First-principles data

Compound; Space group; Method; Remark; Result
intermetallic Ta₄Ni₅Sn₅; I4̄; DD-RSH-CAM; -; "calculated widest gap near the Fermi level 0.254 eV; calculated gap between filled and empty levels 0.254 eV"
ordered Cd₀.₂Hg₀.₂Mg₀.₃Zn₀.₃Se; Pm; DFT (r2SCAN); doubtful: it includes the strain energy of another functional's geometry; energy of mixing from CdHgZn3Se5 and CdHgMg3Se5 in the R3m structure 5.140 meV/atom